First-principles data

Task: estimate the r2SCAN+rVV10 result for a surface Mo atom (bonded to 10 Mo, and to C and O of the adsorbate; 0.1 Å above the adsorbate-free surface's top heavy atom) beside intact adsorbed EtCOOH on bare Mo(110) (coverage 0.89 per nm²).
Answer: shortest Mo-Mo bond distance 2.68 angstrom, largest bond length d(Mo–Mo) 3.22 angstrom, Mo–C bond length to the adsorbate 2.17 angstrom and Mo–O bond length to the adsorbate 2.33 angstrom